Computed values

formula  symmetry  functional  result
Ta2Mn3Ge  R-3m  PBEsol+DMFT  largest lasting moment of a d shell in the paramagnet 1.187 μB; largest instantaneous moment of a d shell 2.290 μB
SrCoO<sub>6</sub>At  P312, No. 149  HSE  calculated widest gap near the Fermi level 2.331 eV; calculated gap between filled and empty levels 2.331 eV